DFT results

| Crystal | Symmetry | Functional | Result |
|---|---|---|---|
| KPd(SO₄)₂ | #12 | r²SCAN | electrons per atom (filled shells, K 3p) 6.0; band centre from the valence band top (filled shells, K 3p) -11.41 eV; electrons per atom (filled shells, Pd 4d) 8.1; band centre from the valence band top (filled shells, Pd 4d) -2.87 eV; electrons per atom (filled shells, S 3p) 1.2; band centre from the valence band top (filled shells, S 3p) -6.78 eV |
| CaGeBr4 | C2/m | r²SCAN+rVV10 | electrons per atom (filled shells, Ge 4s) 2.0; band centre from the valence band top (filled shells, Ge 4s) -6.05 eV; electrons per atom (filled shells, Ge 4p) 1.6; electrons per atom (filled shells, Br 4p) 5.5; band centre from the valence band top (filled shells, Br 4p) -2.16 eV |
| Ca2PdGa6 | P-3m1 | r²SCAN | electrons per atom (filled shells, Pd 4d) 9.3; band centre from the Fermi level (filled shells, Pd 4d) -3.52 eV; electrons per atom (filled shells, Ga 4s) 1.2; band centre from the Fermi level (filled shells, Ga 4s) -6.18 eV; electrons per atom (filled shells, Ga 4p) 2.3; band centre from the Fermi level (filled shells, Ga 4p) -3.27 eV |
| Fr3SeF7 | P4/mbm | r²SCAN | electrons per atom (filled shells, Se 4p) 1.7; band centre from the valence band top (filled shells, Se 4p) -6.42 eV; electrons per atom (filled shells, F 2p) 5.6; band centre from the valence band top (filled shells, F 2p) -2.91 eV |
| ordered Cd₀.₅Zn₀.₅Te₀.₂₅Se₀.₇₅ | #5 | r²SCAN+rVV10 | electrons per atom (filled shells, Te 5p) 5.1; band centre from the valence band top (filled shells, Te 5p) -1.91 eV; electrons per atom (filled shells, Se 4p) 5.2; band centre from the valence band top (filled shells, Se 4p) -2.44 eV |
| NiV₂(NH₃)₂O₆ | #62 | r²SCAN+U | electrons per atom (filled shells, Ni 3d) 8.2; band centre from the valence band top (filled shells, Ni 3d) -2.40 eV; electrons per atom (filled shells, V 3d) 2.9; band centre from the valence band top (filled shells, V 3d) -3.90 eV; electrons per atom (filled shells, O 2p) 4.8; band centre from the valence band top (filled shells, O 2p) -2.99 eV |
| Ta5V5Si6 | Amm2 | r²SCAN | electrons per atom (filled shells, Ta 5d) 4.2; band centre from the Fermi level (filled shells, Ta 5d) -2.68 eV; electrons per atom (filled shells, V 3d) 4.0; band centre from the Fermi level (filled shells, V 3d) -2.02 eV; electrons per atom (filled shells, Si 3p) 3.0; band centre from the Fermi level (filled shells, Si 3p) -4.00 eV |
| BaMgInSn₂ | #119 | r²SCAN | electrons per atom (filled shells, Sn 5s) 1.6; band centre from the Fermi level (filled shells, Sn 5s) -7.25 eV; electrons per atom (filled shells, Sn 5p) 3.4; band centre from the Fermi level (filled shells, Sn 5p) -2.43 eV |
| Co₂Te₃O₈ | #15 | r²SCAN+U | electrons per atom (filled shells, O 2p) 5.1; band centre from the valence band top (filled shells, O 2p) -3.34 eV |
| Bi₆O₅F₈ | #1 | r²SCAN | electrons per atom (filled shells, F 2p) 5.6; band centre from the valence band top (filled shells, F 2p) -3.39 eV |
| Sc₂InIO₈ | #65 | r²SCAN | electrons per atom (filled shells, I 5p) 1.4; band centre from the valence band top (filled shells, I 5p) -6.56 eV; electrons per atom (filled shells, O 2p) 5.0; band centre from the valence band top (filled shells, O 2p) -2.38 eV |
| Mo₂RhB₂ | #71 | r²SCAN | electrons per atom (filled shells, Mo 4d) 5.1; band centre from the Fermi level (filled shells, Mo 4d) -3.28 eV; electrons per atom (filled shells, Rh 4d) 8.1; band centre from the Fermi level (filled shells, Rh 4d) -3.87 eV; electrons per atom (filled shells, B 2p) 2.5; band centre from the Fermi level (filled shells, B 2p) -4.83 eV |